First-principles data

compound, symmetry, system, functional, remark, result, observed
TaZn₃, Pm-3m, -, PBEsol, -, density of states within about 0.2 eV of the Fermi level 0.311 states/eV per atom; mean Fermi velocity 6.000 10⁵ m/s; shear modulus (Hill average) 81.83 GPa; Young's modulus (Hill average) 207.4 GPa; elastic constant C11 225.4 GPa; elastic constant C12 109.9 GPa, -
KFe2As2, I4/mmm, -4.5% uniaxial strain along [110], r2SCAN, -, density of states within about 0.2 eV of the Fermi level 0.551 states/eV per atom; spin polarisation near the Fermi level 33.94 %; largest spin moment on one atom 1.733 μB, -
Hg₂AsCl, R3m, -, PBE, -, density of states within about 0.2 eV of the Fermi level 0.165 states/eV per atom, -
AuCuSn₂, P-3m1, uniaxial strain ∥ [1-100]: -3%, optB88-vdW, -, density of states within about 0.2 eV of the Fermi level 0.326 states/eV per atom, -
Cr₂HF, P-4m2, pressurized to 3 GPa, PBEsol, not the ground state, density of states within about 0.2 eV of the Fermi level 1.107 states/eV per atom; mean Fermi velocity 1.710 10⁵ m/s; spin polarisation near the Fermi level 62.39 %; largest spin moment on one atom 1.405 μB, -
CrW2NbC4, Pmm2, -, SCAN, -, density of states within about 0.2 eV of the Fermi level 0.354 states/eV per atom, -
ScVAlC, P-6m2, -3% uniaxial strain along [11-20], PBEsol, -, "density of states within about 0.2 eV of the Fermi level 0.513 states/eV per atom; energy relative to the unstrained cell 9.193 meV/atom; uniaxial stress, positive in tension -7.113 GPa", -
ordered TaAs₀.₅P₀.₅, Imm2, -0.75% (001) biaxial strain, TPSS, -, density of states within about 0.2 eV of the Fermi level 0.132 states/eV per atom, -
MoW₂, P-3m1, -, PBE, -, density of states within about 0.2 eV of the Fermi level 0.490 states/eV per atom; mean Fermi velocity 8.017 10⁵ m/s, -
Fe₃Co₂Ni, P4/mmm, -, PBEsol, -, density of states within about 0.2 eV of the Fermi level 1.056 states/eV per atom; spin polarisation near the Fermi level -74.10 %; largest spin moment on one atom 2.706 μB, -
CoGeTe₂, C2/m, -, RPBE, -, density of states within about 0.2 eV of the Fermi level 0.895 states/eV per atom; mean Fermi velocity 4.446 10⁵ m/s, -
hcp Zn, P63/mmc, -, TPSS, -, density of states within about 0.2 eV of the Fermi level 0.196 states/eV per atom; mean Fermi velocity 14.65 10⁵ m/s, -
Nd₂MnO₄, I4/mmm, constrained to the Nd₂CuO₄ lattice, LDA+U, "doubtful: the cells may be in different spin or electronic states, so their differences needn't come from the stated change", density of states within about 0.2 eV of the Fermi level 1.617 states/eV per atom; spin polarisation near the Fermi level 44.65 %; largest spin moment on one atom 3.411 μB, -
Fe4CoNi3, I4/mmm, -1.5% uniaxial strain along [001], PBEsol, -, "density of states within about 0.2 eV of the Fermi level 0.855 states/eV per atom; spin polarisation near the Fermi level -34.56 %; largest spin moment on one atom 2.511 μB; energy relative to the unstrained cell 0.972 meV/atom; uniaxial stress, positive in tension -2.074 GPa", -
AlCu, P-1, -, PBE, -, density of states within about 0.2 eV of the Fermi level 0.222 states/eV per atom, -
WNbS₂Se₂, P3m1, -, PBE+D3(BJ), -, density of states within about 0.2 eV of the Fermi level 0.460 states/eV per atom, -
L11 CuPt, R-3m, -, PBEsol, doubtful, density of states within about 0.2 eV of the Fermi level 0.425 states/eV per atom, -
rocksalt TaN, -, -, PBE, -, density of states within about 0.2 eV of the Fermi level 0.425 states/eV per atom; shear modulus (Hill average) 114.4 GPa; Young's modulus (Hill average) 307.9 GPa; elastic constant C12 143.8 GPa; elastic constant C44 55.97 GPa; transverse speed of sound in a polycrystal 2.763 km/s, "TaN (ε, P-62m): Young's modulus = 575.65 GPa (293 K)"
VReS2Te2, P-6m2, +2% biaxial strain in the (0001) plane, PBE+D3(BJ), -, "density of states within about 0.2 eV of the Fermi level 0.620 states/eV per atom; energy relative to the unstrained cell 8.816 meV/atom; mean in-plane stress, positive in tension 3.441 GPa", -
Mn₂FeCo, Pmm2, uniaxial strain ∥ [001]: -1%, r2SCAN, doubtful, density of states within about 0.2 eV of the Fermi level 1.086 states/eV per atom; mean Fermi velocity 2.835 10⁵ m/s, -
ordered Hf₀.₅Ti₀.₅NbCN, P3m1, uniaxial strain ∥ [11-20]: +2%, LDA, -, "density of states within about 0.2 eV of the Fermi level 0.222 states/eV per atom; energy relative to the unstrained cell 6.168 meV/atom; uniaxial stress, positive in tension 9.496 GPa", -
ordered Ta₀.₄Nb₀.₆P, R-3m, -, LDA, -, density of states within about 0.2 eV of the Fermi level 0.638 states/eV per atom, -
Pd₂Au, Cmcm, -, PBEsol, -, density of states within about 0.2 eV of the Fermi level 1.250 states/eV per atom, -
InH₂F, P4/mmm, uniaxial strain ∥ [001]: +1.5%, LAK, -, density of states within about 0.2 eV of the Fermi level 0.048 states/eV per atom, -